compound  system  theory  remark  polar displacement of the metals along the metal-oxygen chain axis [Å]
single-layer NbOI2-type TaOClBr in which Cl and Br occupy alternate bridge sites and each short metal pair straddles a bridging Cl  optimized from a polar starting geometry  LDA  the same calculation in r2SCAN+rVV10 missed its lab check; it has no polar well  0.000
single-layer TiOF2 with the NbOI2-type structure  optimized from a polar starting geometry  PBEsol  the same calculation in r2SCAN+rVV10 missed its lab check; the polar form is unstable; another form is lower than the polar one  0.186